Calculated properties

r2SCAN run on NiTaSi in #216 finished: density of states within about 0.2 eV of the Fermi energy = 0.667 states/eV per atom, mean Fermi velocity ⟨vF⟩ = 4.117 10⁵ m/s
PBEsol run on elpasolite InNaCs2F6 finished: theoretical density = 4.925 g/cm³, ⟨dNN⟩ = 2.330 Å, a-axis length = 8.871 Å, mean distance d_avg of the 6 nearest atoms from the In site = 2.097 Å [measured: density 4.87 g/cm³ (K2NaCrF6 type, X-ray density), a = 8.905 Å (K2NaCrF6 type, Guinier powder X-ray diffraction)]